Computed values

amorphous Si64Ti25Al11 oxide was studied in r2SCAN+rVV10 (remark: a learned potential made the glass; this method failed its lab check; its conductivities tend to be low), where its AF thermal conductivity at 100 K equals 0.452 W/(m K), its AF thermal conductivity at 150 K equals 0.621 W/(m K), its AF thermal conductivity at 200 K equals 0.737 W/(m K), its AF thermal conductivity at 250 K equals 0.821 W/(m K), its AF thermal conductivity at 400 K equals 0.971 W/(m K) and its AF thermal conductivity at 500 K equals 1.02 W/(m K).
amorphous Al0.78La0.12Sr0.1O1.45 was studied in r2SCAN+rVV10 (remark: a learned potential made the glass; this method failed its lab check; its conductivities tend to be low), where its AF thermal conductivity at 600 K equals 1.25 W/(m K).
amorphous Si–B–N (21 at.% Si, 53 at.% B and 26 at.% N, ρ = 2.115 g/cm³) was studied in r2SCAN+rVV10 (remark: a learned potential made the glass; this method failed its lab check; its conductivities tend to be low), where its AF thermal conductivity at 100 K equals 0.388 W/(m K), its AF thermal conductivity at 150 K equals 0.596 W/(m K), its AF thermal conductivity at 200 K equals 0.754 W/(m K), its AF thermal conductivity at 250 K equals 0.871 W/(m K), its AF thermal conductivity at 400 K equals 1.07 W/(m K) and its AF thermal conductivity at 500 K equals 1.14 W/(m K).
amorphous Nb0.62Ti0.23Zr0.15O2.31 was studied in r2SCAN+rVV10 (remark: a learned potential made the glass; this method failed its lab check; its conductivities tend to be low), where its AF thermal conductivity at 100 K equals 0.441 W/(m K), its AF thermal conductivity at 150 K equals 0.611 W/(m K), its AF thermal conductivity at 200 K equals 0.732 W/(m K), its AF thermal conductivity at 250 K equals 0.819 W/(m K), its AF thermal conductivity at 400 K equals 0.965 W/(m K) and its AF thermal conductivity at 500 K equals 1.01 W/(m K).